Simulation summary

amorphous InGaZnO4 with 6.9 OH per nm², band of the O-H stretch of OH bonded to Ga (one mode per cell) at the reacting site after the step O-SiH2(NEt2)* + H2O → O-SiH2(OH)* + HNEt2 (earlier: SiH2(NEt2)2 binds at O-H and loses NEt2 as HNEt2), 1.2 nm² cell by PBEsol (remark: one small patch, and a learned potential made the glass; the product may have lower forms) => mean length of the stretching bonds 0.972 Å
amorphous In-Ga-Zn oxide (In:Ga:Zn = 1:2:1), Zn atom (bonded to 4 O at 1.93 to 1.98 Å) (the lower in coupling of 2 such), defect-free, quenched sample 7 by LAK on r2SCAN geometries (remark: such values missed their lab check; a learned potential made the glass) => quadrupole coupling C_Q of ⁶⁷Zn -15.4 MHz
hydroxylated monoclinic HfO2(001) surface (7.6 bridging OH/nm²), Br atom (bonded to Hf of the surface; accepting 3 H bonds from O) of reacted HBr (split into Br (on Hf) and H (on O)), surface coverage 0.95 nm⁻² by HSE06 ΔSCF on r2SCAN+rVV10 geometries (remark: its lab check passed, but had no case like this; other products may be lower) => core-level Br 3d5/2 binding energy (from the vacuum level of the adsorbate-free surface, calibrated to one measured line) 73.52 eV
SiH2I2 adsorbate on the Si termination of TaSi2(10-12) with an existing CH3O adlayer (7.9 CH3O nm⁻²), surface cell area 1.53 nm² by RPBE//rev-vdW-DF2 (remark: the same calculation in rev-vdW-DF2 missed its lab check on clean surfaces; the surface itself rearranges; the layer rearranges into a lower form than its reference; an adsorbed state may be short-lived; it may split as it lands; the layer has a lower arrangement that the search missed; the search may have missed a lower arrangement of the layer; may include a further rebuilding of the surface) => adsorption energy (negative if bound) 0.22 eV
amorphous mixed oxide of indium, gallium and zinc in the atomic proportions 2:3:1, In atom (bonded to 6 O; 2.33 Å from the defect) at an O vacancy with one H 5.5 Å away (charge +1; as H on metal; the missing O was bonded to 1 In and 2 Ga; the metals nearest to the vacant site are Ga at 1.8 Å, Ga at 2.1 Å, In at 2.3 Å, Ga at 2.8 Å and Ga at 3.3 Å) by LAK on r2SCAN geometries (remark: such values missed their lab check, which had only other elements; a learned potential made the glass; the sign means little, as η is near 1) => quadrupole coupling C_Q of ¹¹⁵In -253 MHz
monoclinic ZrO2 [P21/c], La on Zr's site next to Ta on Zr's site, in its lowest form at each charge by r²SCAN (remark: not checked against measurements) => relaxation volume (charge -1, Fermi level at the valence band top) 11.0 Å³, relaxation volume (charge -1, Fermi level at the conduction band bottom) 10.9 Å³
tantalum(III) nitride (TaN) [P-62m], migration of the palladium interstitial by r²SCAN (remark: not checked against measurements) => migration barrier (along [001]) 3.16 eV, upper bound on the migration barrier (in all three dimensions) 3.34 eV, energy of the true interstitial above the lowest form, where it takes a host atom's site 1.34 eV, migration barrier as a true interstitial, never resting on a host atom's site 1.82 eV
B1 magnesium monoxide, native oxygen interstitial (O_i), net magnetization 1 μB (q = -1), 0 μB (q = -2) by HSE06 (remark: one charge is never the lowest (negative U)) => transition level above valence band (-1/-2) 4.75 eV, transition level below conduction band (-1/-2) 1.79 eV
wurtzite aluminium nitride, scandium at the aluminum position neighboring lithium at the aluminum position (Sc_Al–Li_Al), charge -1, spin 1/2, about Cs symmetry, nucleus: N with 3 Al at 1.84 to 1.89 Å, 1 Li at 1.98 Å and 1 Sc at 2.78 Å, 3.35 Å from the atom with the most spin by HSE06 => isotropic ¹⁴N hyperfine coupling a 2.39 MHz, axial ¹⁴N hyperfine coupling b (A∥ = a + 2b) 1.38 MHz, quadrupole coupling eQVzz/h of ¹⁴N 1.03 MHz, field-gradient asymmetry η 0.82, net spin on the atom (in its Voronoi cell) 0.025 electrons, net s spin on the atom (in its PAW sphere) 0.001 electrons
cubic BAs, Cu substituting for B, N↑ − N↓ equivalent to 2 μB at q = 0 and 1 μB at q = -1 by HISS (remark: the spin is unsure; such values missed their lab check) => relaxation energy (charge 0, from the geometry of charge -1) 0.13 eV, Huang Rhys factor (charge 0, from the geometry of charge -1) 6.1, effective phonon energy (charge 0, along the 0/-1 configuration coordinate) 21 meV, relaxation energy (charge -1, from the geometry of charge 0) 0.13 eV, Huang Rhys factor (charge -1, from the geometry of charge 0) 6.2, effective phonon energy (charge -1, along the 0/-1 configuration coordinate) 21 meV
reactant complex of the gas-phase ligand exchange SnCl2 + SiH3N(CH3)2 → Sn(N(CH3)2)Cl + SiH3Cl, spin-zero state by ωB97M-V//ωB97X-D3(BJ) (remark: not checked against measurements) => enthalpy at 298 K relative to the separated reactants -86.7 kJ/mol
reaction MoH2Cp2(g) + 14 H2(g) → Mo(s) + 10 CH4(g) by r2SCAN+rVV10//rev-vdW-DF2 (remark: this method missed its lab check, putting depositions too far uphill) => electronic reaction energy -13.17 eV, reaction free energy with each gas at 1 bar (200 °C) -8.67 eV, reaction free energy with each gas at 1 bar (300 °C) -8.20 eV, reaction free energy with each gas at 1 bar (400 °C) -7.68 eV